DFT results

Calculations on the post-reaction complex of the ligand exchange Ti(C2H5)Cl3 + Zn(C2H5)2 → Ti(C2H5)2Cl2 + Zn(C2H5)Cl in the gas phase (in the singlet electronic state) with ωB97X-D3(BJ) yield a Zn-Cl distance (bond that the reaction forms) of 2.32 Å and a Zn-Cl Mayer bond order (bond that the reaction forms) of 0.50.